DFT results

formula; symmetry; case; method; remark; result
CF₃CCHF + F dissociation channel of the isolated CF₃CF=CHF molecule; -; parent molecule: (Z)-1,2,3,3,3-pentafluoropropene; ωB97M-V//ωB97X-D3(BJ); not checked against measurements; bond dissociation energy (BDE) at 0 K 5.27 eV
reaction Ni(cyclo[CCHCHCHCH])(Cp)* → Ni(Cp)* + cyclo[CCHCHCHCH]* on Si-terminated NiSi2(111); -; -; optB88-vdW//rev-vdW-DF2; this method puts whole depositions too far uphill; ΔEr (each adsorbed species calculated separately) -0.65 eV
bare Co(0001); -; reaction MoOCl4 → MoCl4* + O*, 0.84 nm² cell, gas at 10 Pa; transition-state theory on rev-vdW-DF2//r2SCAN+rVV10; "this method missed its lab check on sticking probabilities; other bonds change too; the adsorbed molecule has a nearly broken bond; the path was followed in a higher electronic state; the product can fall back, so it assumes a further step that takes 1 s; with estimated vibrations"; "base-10 logarithm of the per-site net rate in s⁻¹ at 150 °C, assuming no competing reactions -2.5; base-10 logarithm of the per-site net rate in s⁻¹ at 250 °C, assuming no competing reactions -2.1; base-10 logarithm of the per-site net rate in s⁻¹ at 350 °C, assuming no competing reactions -1.9; base-10 logarithm of the per-site net rate in s⁻¹ at 450 °C, assuming no competing reactions -1.7"
4H-SiC; -; N incorporated on the C sublattice complexed with interstitial N (N_C–Nᵢ), 4H polytype, charge 0, Cs symmetry, local vibrational mode: the 5th highest of 5, mostly of atoms other than the defect's N and N, in a phonon gap; DFT-r2SCAN; -; "fraction of the mode's kinetic energy on a Si atom 1.71 Å from the defect's N atom (largest fraction among 3 such atoms) 0.09; 2nd largest fractional contribution to the mode kinetic energy among the 3 Si neighbours 1.71 Å away from the N of the defect 0.09; 3rd highest kinetic energy distribution (KED) fraction among the 3 silicon atoms 1.71 Å from the defect's nitrogen 0.07; fractional contribution to the mode kinetic energy from a Si neighbour 1.69 Å away from the N of the defect 0.04"
polar orthorhombic (Pca21) HfO₂ with N on 6.25% of the anion sites and compensating vacancies on 3.12% of the O sites; -; stress-free, Hf32O58N4 cell, single domain, axis 1 the long one and 3 along the polarization as counted from fluorite; DFT-HSE06; not checked against measurements; "d33 piezoelectric coefficient 0.1 pm/V; d31 piezoelectric coefficient -1.4 pm/V; d32 piezoelectric coefficient -1.6 pm/V; d15 piezoelectric coefficient -1.6 pm/V; d24 piezoelectric coefficient 9.8 pm/V; d33,f with in-plane substrate clamping, along c -0.78 pm/V"
monoclinic ZrO₂(1̄11), hydroxylated (4.5 bridging OH per nm²); -; reaction OH* + aniline → NHPh* + H2O, 1.33 nm² cell; optB88-vdW//r2SCAN+rVV10; "r2SCAN+rVV10 missed its lab check on barriers; includes a rearrangement of the surface"; activation energy Ea referenced to the adsorbed state 0.52 eV
gaseous BHBr; -; name: bromohydridoboron; PBE0-D3(BJ)//ωB97X-D3(BJ); -; IP_ad 7.60 eV
ZrSi₂; Cmcm; Zr-on-Si antisite defect (Zr_Si), site of multiplicity 4 and symmetry m2m, lowest such form found; RPBE + dilute-defect thermodynamics; not checked against measurements; "E_f^eff (300 °C, stoichiometric) 3.77 eV; effective formation energy at 300 °C with 0.2 at.% excess Si 5.31 eV; effective formation energy at 300 °C with 0.2 at.% excess Zr 0.72 eV"
Ni₂AuSn₄; R3̄m; r2SCAN structure; r2SCAN+SOC + Boltzmann transport with a constant mean free path; not checked against measurements; "orbital magnetoresistance with the field perpendicular to the current (three-axis average, field × mean free path = 100 T nm) 1.4 %; orbital magnetoresistance with the field perpendicular to the current (three-axis average, field × mean free path = 1000 T nm) 46 %; orbital Δρ/ρ (B ∥ I, three-axis average, Bℓ = 100 T nm) 0.85 %; orbital Δρ/ρ (B ∥ I, three-axis average, Bℓ = 1000 T nm) 26 %"
amorphous InGaZnO_x (In/Ga/Zn molar ratio 5/1/3); -; "O atom (of a hydroxyl; neighbours Ga at 1.90 Å (which has 4 O), Zn at 1.99 Å (4 O); H at 0.966 Å; 0.97 Å from the defect) at interstitial H (charge +1; as a hydroxyl; nearest metals Ga at 2.4 Å, Zn at 2.5 Å, Zn at 2.6 Å, Zn at 3.1 Å and Ga at 3.2 Å)"; r2SCAN with half a core hole; "such values missed their lab check; a learned potential made the glass; includes a lasting rearrangement of the glass"; "chemical shift of the O K absorption edge onset vs. the same atom with the defect absent 2.27 eV; O K-edge XAS spectral centroid relative to that of the same atom in the absence of the defect 1.35 eV"
free-standing (101)-cut membrane of rutile-structured TiO₂ (P42/mnm) comprising 6 cationic layers; -; 2×1 cell, with 2 × (O replaced by NH) on each face per 50 Å² cell; PBEsol on r2SCAN+rVV10 geometries; not checked against measurements; "E_surf (mean of both faces, relative to the crystal and free NH3 and H2O at 0 K) 1.36 J/m2; E_sub per O replaced by NH (referenced to the clean slab, NH₃ consumed, H₂O formed, negative if favored) 0.363 eV"
AlHBr₂* → AlHBr* + Br* on W(110); -; -; r2SCAN+rVV10//rev-vdW-DF2; this method puts whole depositions too far uphill; ΔEr (each adsorbed species calculated separately) -0.72 eV